First-principles data

ωB97X-D3(BJ) run on product complex for the gas-phase ligand-exchange reaction WOF₄ + GeH₄ → WH(O)F₃ + GeH₃F, spin-zero state finished: Ge-F distance (bond that the reaction forms) = 1.80 Å, Ge-F Mayer bond order (bond that the reaction forms) = 0.72
ωB97X-D3(BJ) run on NbF₅ + GeH₄ → NbHF₄ + GeH₃F ligand-exchange transition state in the gas phase, singlet PES finished: Ge-F distance (forming bond) = 2.01 Å, Ge-F Mayer bond order (forming bond) = 0.39